First-principles data

HSE06 predicts that orthorhombic Hf3V3Ag4 (Amm2, no. 38) has a cell volume per atom of 17.5 Å³ per atom.
r2SCAN gives RbMgP (P4/nmm) a cell volume per atom of 26.7 Å³ per atom.
MACE-MPA-0 (machine-learned potential) gives monoclinic Zr3Ni4Si2Ge2 (Cm, no. 8) a cell volume per atom of 14.9 Å³ per atom.
r2SCAN gives Zr4AlAs (P4/mcc) a cell volume per atom of 20.3 Å³ per atom.
PBEsol predicts that rhombohedral Ti4Ir3 (R-3, no. 148) has a cell volume per atom of 14.6 Å³ per atom.
PET-OMAD-S (machine-learned potential) gives monoclinic Ti2Mo3 (C2/m, no. 12) a cell volume per atom of 15.4 Å³ per atom.
PET-MAD-S 1.6 (machine-learned potential) gives monoclinic Sc5GeTe5 (C2/m, no. 12) a cell volume per atom of 26.8 Å³ per atom.
r2SCAN predicts that orthorhombic Rh2Sn3Pb (Fmm2, no. 42) has a cell volume per atom of 20.3 Å³ per atom.
PBEsol gives orthorhombic HfZrVN3 (Imm2, no. 44) a cell volume per atom of 10.7 Å³ per atom.
r2SCAN gives Ta4WC5 (C2/m) a cell volume per atom of 11.0 Å³ per atom.
PBEsol gives MgZn2CdSSeTe2 (P1) a cell volume per atom of 26.5 Å³ per atom.
rev-vdW-DF2 predicts that monoclinic PdPt2NiS8 (C2/m, no. 12) has a cell volume per atom of 19.1 Å³ per atom.
MACE-MPA-0 (machine-learned potential) gives tetragonal Ga2Sn2Bi (I4/mmm, no. 139) a cell volume per atom of 26.1 Å³ per atom.
r2SCAN predicts that tetragonal Ga5As4Sb (I-4, no. 82) has a cell volume per atom of 23.9 Å³ per atom.
r2SCAN predicts that CaPd4Sn2 (I4/mcm) has a cell volume per atom of 19.6 Å³ per atom.
PBEsol predicts that Y3Pt (Pnma) has a cell volume per atom of 26.6 Å³ per atom.